With PBEsol, we obtain for Y6CSe5 (C2/m) a Debye temperature from elastic constants of 345.0 K.
With HISS, we obtain for a neutral Au-on-Pd antisite (Au_Pd) (site 2 of 2) in monoclinic Pd3AuTe8 (C2/m) (simulation box of 36 atoms) a mean density of states in a window of roughly ±0.4 eV centred on EF of 0.401 states/eV per atom.
With PET-MAD-S 1.6 (machine-learned potential), we obtain for orthorhombic LiCa5Zn5Sn (Imm2) a V/N of 23.4 Å^3/atom.
Calculations on the (101) surface of AgCu5Zn4 (P4/mmm) (5.7 Å film) with PBEsol yield a γ_surf of 1.58 J m-2.
Calculations on the (110) surface of Mg3ZnIn (C2/m) (8.1 Å film) with PBEsol yield an average nearest-neighbor distance ⟨dNN⟩ of 2.771 Å, an extent of the slab's atomic coordinates along the surface normal of 6.988 Å and a shortest interatomic distance of 2.563 Å.
With r²SCAN+D3(BJ), we obtain for substitutional B on the Si site (B_Si) in monoclinic SiSSe (C2/m) (1 out of 12) a total spin magnetic moment of the cell of 1 μ_B and a highest spin moment of any atom of 0.139 μ_B.
With MS-B86bl, we obtain for orthorhombic K3Ag2F7 (Ccce) a mean density of states in a window of roughly ±0.4 eV centred on EF of 0.249 states/eV per atom.
With r2SCAN, we obtain for the (11-20) surface of HfNb2WN4 (P-6m2) (7.4 Å film) an average nearest-neighbor distance ⟨dNN⟩ of 2.093 Å, an extent of the slab's atomic coordinates along the surface normal of 6.049 Å and a shortest interatomic distance of 1.997 Å.
Calculations on a neutral Ta-on-Mo antisite (Ta_Mo) in trigonal Ta2MoSe4Te2 (P3m1) (36-atom supercell, referenced to the pure elements) with rVV10 (remark: doubtful: the cells may differ in a second way, such as a distortion that only some of them made, so their differences needn't come from the stated change) yield an E_form of 0.00 eV.
Calculations on tetragonal MgSc2Ru4Al (P4/mmm) with r2SCAN yield a mean density of states in a window of roughly ±0.4 eV centred on EF of 0.938 states/eV per atom.
With SOGGA, we obtain for orthorhombic IrPTe(010) surface (Pmn2_1) (14.7 Å thick film) a γ_surf of 1.55 J m-2.
Calculations on the (10-11) surface of SrO (P63/mmc) (14.9 Å film) with rigid-ion Morse (force field) yield a γ_surf of 0.86 J m-2.